Simulation summary

When LuScTa$_{2}$O$_{8}$ (No. 3) ((001) biaxial strain, ε = -1.5%) is calculated with r2SCANh, the calculated smallest direct gap is 5.624 eV.

When Sc$_{2}$PBr (No. 123) is calculated with rSCAN, the volume is 18.7 Å³/atom.

When In$_{2}$SbP (No. 115) is calculated with PBE, the density is 5.085 g/cm³, the mean distance to the nearest neighbour is 2.684 Å, the lattice constant a is 4.449 Å, the lattice constant c is 6.309 Å and the mean distance from the Sb site to its 4 nearest neighbours is 2.821 Å.

When TiMoC$_{2}$ (No. 166) (uniaxial [0001] strain of +1.2%) is calculated with r2SCAN, the mean transverse strain is -0.273 %.

We ran PBE on LaAlSi (No. 109) ((001) biaxial strain, ε = -1%) and found that its strain normal to the (001) plane is 0.642 %.

We ran HSE06@PBE on YLuSi$_{2}$O$_{7}$ (No. 5) (uniaxial [001] strain of +2%) and found that its calculated band gap is 6.83 eV.

We ran r2SCAN on TlInPAs (No. 25) and found that its volume is 27.9 Å³/atom.

When Ba2FeTaO6 (P4/mmm) is calculated with PBE (remark: not the ground state), the density is 7.340 g/cm³, the mean distance to the nearest neighbour is 2.158 Å, the lattice constant a is 4.024 Å, the lattice constant c is 8.489 Å and the mean distance from the Fe site to its 6 nearest neighbours is 2.095 Å.